formula & space group & system & functional & remark & result & observed \\
\hline
Y$_2$CoNi$_3$Si$_4$ & P$\bar{4}$m2 & - & PBEsol & - & formation energy per atom -0.91 eV/atom & - \\
ZnMoN$_2$ & P$\bar{3}$m1 & - & r²SCAN & - & theoretical density 7.787 g/cm^3; avg. NN distance r$_{NN}$ 2.091 angstrom; cell parameter a 2.920 angstrom; c-axis lattice parameter 21.88 angstrom & - \\
Cd$_3$GeS$_3$Te & Amm2 & -4.5% (001) biaxial strain & r²SCAN & - & m$_e$* 0.34 m0 & - \\
HfTa$_2$Fe$_3$ & P4/mmm & in the unit cell of NbTa$_2$Fe$_3$ & HSE06 & - & DOS within ~0.2 eV of E$_F$ 0.499 states/eV per atom; spin polarization around the Fermi energy 6.69 %; maximum atom-resolved spin moment 2.621 μ_B & - \\
Hf4Pt3Ag & Pm & - & r²SCAN & - & mean bond length between the Ag site and its 9 nearest neighbours 2.860 angstrom & - \\
WOBr3 & C2/m & - & MS-PBEl & doubtful: it includes the strain energy of another functional's geometry & formation energy per atom -0.80 eV/atom & WOBr3 (phase not stated): formation enthalpy -527 kJ/mol, or -1.09 eV/atom (single crystal) \\
Ca2Cr2O5 & P4/mmm & - & PBEsol & not the ground state; without LO-TO splitting & highest optical phonon frequency at Γ 629 cm-1 & - \\
Mo$_2$GaC & C2/m & - & PBEsol & - & DOS within ~0.2 eV of E$_F$ 0.565 states/eV per atom; total energy with respect to the P63/mmc structure 48.43 meV atom⁻¹ & - \\